| Formula | Space group | System | Functional | Remark | Result |
|---|---|---|---|---|---|
| gallium zinc oxide (amorphous, 2 Ga per 1 Zn) | - | O atom (bonded to 3 Ga; 3.00 Å from the defect) at interstitial H (charge +1; as a hydroxyl; nearest metals Ga at 2.4 Å, Zn at 2.5 Å, Ga at 2.7 Å, Ga at 2.8 Å and Zn at 2.8 Å) | LAK on r2SCAN geometries | such values missed their lab check; a learned potential made the glass | quadrupole coupling C_Q of ¹⁷O 5.32 MHz |
| Se–Rb pair (neutral atoms, isolated) | - | lowest electronic state found, unrestricted calculation | scalar-relativistic r2SCAN | - | net number of unpaired spins (0.7 Å apart) 1; net number of unpaired spins (0.8 Å apart) 1; net number of unpaired spins (0.9 Å apart) 1; net number of unpaired spins (1 Å apart) 1; net number of unpaired spins (1.1 Å apart) 1; net number of unpaired spins (1.2 Å apart) 1 |
| monoclinic (P21/c) Hf0.5Zr0.5O2 where La and Ge occupy 12.5% and 6.25% of the cation sites and compensating vacancies occupy 3.12% of the O sites | - | fully relaxed, single Hf13Zr13La4Ge2O62 SQS | DFT (LDA) | not checked against measurements | mean optical permittivity 5.09 |
| Th2S3-type Ti2O3 | Pnma | - | optB88-vdW//rev-vdW-DF2 | not checked against measurements | harmonic free energy of formation at 200 °C (from solid Ti and O2 gas at 1 bar) -2.862 eV/atom; harmonic free energy of formation at 300 °C (from solid Ti and O2 gas at 1 bar) -2.801 eV/atom; harmonic free energy of formation at 400 °C (from solid Ti and O2 gas at 1 bar) -2.740 eV/atom |